Crystal	Space group	Functional	Result
V₆Ge₂B	P6̄2m, #189	r²SCAN	B quadrupolar coupling constant CQ (absolute value) 0.110 MHz; frequency of the uppermost B NQR line 0.055 MHz
Cs₂Ca(CO₃)₂	R3̄m, #166	r²SCAN	Ca quadrupolar coupling constant CQ (absolute value) 2.20 MHz; frequency of the uppermost Ca NQR line 0.471 MHz; main component Vzz of the EFG tensor at C 3.00 ×10²¹ V/m²; electric field gradient asymmetry η at the carbon nucleus 0.00; main component Vzz of the EFG tensor at O -12.6 ×10²¹ V/m²; electric field gradient asymmetry η at the oxygen nucleus 0.98